Q: What does transition-state theory on optB88-vdW//r²SCAN+rVV10 give for the reaction [C11H19O2]* + Hf(NMe2)4 → NMe2* + [C11H19O2]Hf(NMe2)3* (Hf(NMe2)4 = tetrakis(dimethylamido)hafnium) at a full inhibitor layer of 2,2,6,6-tetramethyl-3,5-heptanedione (enol) (bound by Hthd → C11H19O2* + ½ H2; 1.3 per nm²) on bare (110) face of tungsten (1.48 nm² cell, gas at 10 Pa) (remark: not checked against measurements; from a constrained structure, not a true saddle; the final products' energy is unknown; with estimated vibrations)?
A: The log10 of the site-normalised net rate (s⁻¹) at 150 °C, parallel reactions not considered is -55.4, the log10 of the site-normalised net rate (s⁻¹) at 250 °C, parallel reactions not considered is -46.1 and the log10 of the site-normalised net rate (s⁻¹) at 350 °C, parallel reactions not considered is -39.8.